DFT results

r2SCAN on r2SCAN+rVV10 geometries gives a C atom (in C12H33HfN4; bonded to 3 H and C; C-C 1.51 Å) of reacted Hf(NEtMe)4 (turned into C12H33HfN4 (with H from the slab, on O)) on silanol-terminated α-quartz SiO2(0001) slab (geminal SiOH: 9.7 nm⁻²) (adsorbate coverage of 0.70 per nm²) (remark: other products may be lower) an atoms-in-molecules (AIM) charge on C in the ground state of 0.00 e, a C Bader charge (core-hole state, incl. hole charge) of -1.11 e and a number of electrons gained by the adsorbate on core-hole formation from Bader analysis, which overestimates the charge transfer of 0.06.
DD-PBE0 on r2SCAN+rVV10 geometries gives anatase TiO2 with 1 Zr for Ti in 8 formula units ((001) film at -2% biaxial strain, space group P1) (remark: not checked against measurements) a calculated band-gap energy of 3.81 eV.
ωB97X-D3(BJ) predicts that gaseous Bi(vinyl)⁻ (doublet, anion of: vinylbismuth) has a Bi–C distance (center to ligand) of 2.231 Å.
r²SCAN gives O vacancy in low-density a-InGaZnO4 (density 5.24 g/cm³) (EF at CBM, ½O2 as reference state, 168-atom structure no. 5) (remark: a learned potential made the glass; not checked against measurements; corrected for the glass's own relaxation) an E_f + Em (lowest formation energy, long-range migration barrier), q = +2 of 3.95 eV.